First-principles data

Q³ α-cristobalite SiO2(101) surface (4.9 SiOH nm⁻²), band of the bend of OH bonded to Si (2 modes per cell) at the reacting site before the step O-HfI3* + NH3 → O-HfI2(NH2)* + HI (earlier: HfI4 binds at O-H and loses I as HI), A_cell = 1.6 nm² by DFT (PBEsol) (remark: not checked against measurements) => out-of-plane IR intensity per cell 100 km/mol